Simulation summary

[HSE12s] orthorhombic IrGe2 in Pnnm: V/N = 16.9 Å³/atom